DFT results

According to PBEsol on r2SCAN geometries, substitutional Ir on the Ti site (IrTi) in TiN (titanium nitride) in Fm-3m (Δμ<sub>i</sub> ≤ 0 and vacancy E<sub>f</sub> ≥ 0 as the only bounds on the rich limits, no limits from other compounds) (remark: not checked against measurements) has a solution energy (Ti-rich, Ir from bulk Ir) of 5.56 eV and a solution energy (N-rich, Ir from bulk Ir) of 3.02 eV.
At the PBEsol on HSE06 geometries level, Ga on In's site next to N on O's site in bixbyite In2O3 in Ia-3 (charge 0, spin 1/2, on the In site with 6 O at a mean 2.19 Å, about C1 symmetry, nucleus: In with 5 O at 2.15 to 2.23 Å and 1 N at 2.18 Å, 2.18 Å from the atom with the most spin) (remark: the isotropic part lacks core polarization) shows an isotropic ¹¹⁵In hyperfine coupling a of -184 MHz and an axial ¹¹⁵In hyperfine coupling b (A∥ = a + 2b) of -1.38 MHz.
According to RPBE on r2SCAN geometries, vacancy-assisted Cd migration in ZrC (zirconium carbide) in Fm-3m (substitutional on the Zr site, paired with a Zr vacancy, chemical potentials limited by the elemental phases or spontaneous vacancy formation, competing compounds neglected) (remark: the same calculation in r2SCAN missed its lab check; an upper bound; a lower path may be missing; diffusion in real samples may be far faster) has an activation energy of diffusion with equilibrium vacancies (Zr-rich) of 8.29 eV and an activation energy of diffusion with equilibrium vacancies (C-rich) of 7.41 eV.
At the rev-vdW-DF2 level, the band of the O-H stretch of hydrogen-bonded OH bonded to three Al (one mode per cell) at the reacting site before the step O-H* + HfCl4 → O-HfCl3* + HCl on amorphous Al2O3 with 7.2 OH per nm² (1.1 nm² cell) (remark: not checked against measurements; one small patch, and a learned potential made the glass; other bonds also changed, which the equation doesn't show) shows an infrared intensity (per cell, field normal to the surface) of 2.5 km/mol.
At the r2SCAN level, an O atom (bonded to 1 In, 1 Ga and 2 Zn; 3.59 Å from the defect) at interstitial H (charge -1; as H on metal; nearest metals In at 1.8 Å, Ga at 1.9 Å, Zn at 2.5 Å, Zn at 3.2 Å and In at 3.3 Å) in amorphous phase of In-Ga-Zn-O with 2:1:3 cation stoichiometry (remark: such values missed their lab check; a learned potential made the glass; usually not the lowest form at this charge; includes a lasting rearrangement of the glass) shows a quadrupole coupling C_Q of ¹⁷O of 3.40 MHz and a field-gradient asymmetry η of 0.67.
According to r2SCAN on r2SCAN+rVV10 geometries, a Cl atom (in Cl2Zr; bonded to Zr; one of 2 alike) of the adsorbed product of the step O-H* + O-ZrCl3* → (O)2ZrCl2* + HCl (earlier: ZrCl4 binds at O-H and loses Cl as HCl) on low-cristobalite SiO<sub>2</sub> (101) facet terminated by single silanols at 4.9/nm² (0.61 nm⁻² coverage) (remark: the product may have lower forms) has a Bader charge of Cl (ground state) of -0.60 e, a Bader charge of Cl (with the core hole, counting its charge) of 0.11 e, an adsorbate's gain of Bader electrons with the core hole (which overstates the charge transfer) of 0.21 and a range of the initial-state Cl 2p3/2 shifts over the like atoms (highest less lowest) of 0.30 eV.
According to LAK on r2SCAN geometries, GaAs (F-43m) with Hf on 6.25% of the Ga sites (1.4×10²¹ cm⁻³) (periodic array of neutral dopants, at the undoped r2SCAN lattice, no spin-orbit coupling) (remark: not checked against measurements) has a calculated band gap of the undoped host of 1.404 eV.
According to HSE06 on r2SCAN geometries, 4H-SiC (space group P6₃mc) in which Tl replaces 2.78% of the Si atoms (1.3×10²¹ cm⁻³) (neutral impurity under periodic boundary conditions, hexagonal-layer site surrounded by 4 C, site-symmetry group 3m, cell held at the undoped r2SCAN lattice, without spin-orbit coupling) (remark: not checked against measurements; another form is close in energy, and other methods may prefer it; the valence band edge is ill-defined) has a calculated mean energy of the lowest minority-spin impurity band in the gap (above the valence band edge) of 0.16 eV, a calculated bottom of the lowest minority-spin impurity band in the gap (above the valence band edge) of -0.07 eV, a calculated top of the lowest minority-spin impurity band in the gap (above the valence band edge) of 0.86 eV, a filling of the lowest minority-spin impurity band in the gap of 75 %, a share on Tl of the lowest minority-spin impurity band in the gap of 16 % and a share on Tl's neighbors of the lowest minority-spin impurity band in the gap of 34 %.